When the reaction Rh(acac)(cod)* → Rh(CH3C(O)CHC(CH2)O)(cod)* + H* on Rh(211) precovered with 11.2 H per nm² (1.78 nm² cell, acac: acetylacetonate, cod: 1,5-cyclooctadiene) is calculated with rev-vdW-DF2 (remark: this method missed its lab check on clean surfaces' barriers), the barrier height from the adsorbed reactant to the transition state is 0.56 eV.
We ran r²SCAN molecular dynamics on one impact of a neutral 25 eV Ar atom on bare amorphous Al2O3 (incident along the normal, aimed at a point 0.1 Å from the highest Al atom, on a line that passes 0.10 Å from Al 0.5 Å below the top and 1.69 Å from O at the top, slab at 0 K, depths below the host's highest atom, negative above it) (remark: one trajectory, not a mean; a learned potential made the glass) and found that its PE gain (t = 56 fs) is 11.22 eV, its PE gain (t = 81.4 fs) is 12.54 eV, its PE gain (t = 106.4 fs) is 13.12 eV, its PE gain (t = 131.2 fs) is 12.95 eV and its PE gain (t = 174.1 fs) is 11.16 eV.
We ran HSE06 at r²SCAN's lattice on the B_Si-V_O complex in hafnon (hafnium(IV) silicate) (charge +1, Cs symmetry) and found that its average distance between the defect B atom and 3 neighboring O atoms is 1.385 Å.
When C atoms randomly occupying interstitial sites in CoSi2 (cobalt disilicide) (space group Fm-3m) (12.1 per 100 lattice sites, begun on the site that a DFT search chose, begun with parallel moments) is calculated with PBEsol (remark: the interstitials may not be on their most stable site; many defects may have changed form on relaxing; some light atoms bonded to each other; not fully relaxed), the per-interstitial energy change for a start instead from the site picked by a machine-learned interatomic potential is 0.20 eV and the change in energy per interstitial if begun instead near sites of Co, with those atoms pushed between the sites is 0.28 eV.